Simulation summary

chromium nickel silicide CrNiSi in Pnma, orthorhombic, AFM ↑↓↑↓ by PBEsol → largest spin moment on one atom 1.373 μB, energy relative to the parallel start 78.94 meV per Cr atom, density of states within about 0.4 eV of the Fermi level 1.069 states/eV per atom
BaSrScHfO6 in F-43m by HSE06 → formation energy -3.1 eV/atom
ordered In0.75Al0.25As0.5Sb0.5 in P-4m2, tetragonal, +3.6% strain along the [100] axis, no transverse cell relaxation by PBEsol → energy relative to the unstrained cell 9.194 meV/atom, uniaxial stress, positive in tension 3.015 GPa
MgAgCd2Te4 in Ama2 by PET-MAD-S 1.6 (machine-learned potential) → lowest optical phonon at the zone centre (negative if imaginary) 27.00 cm⁻¹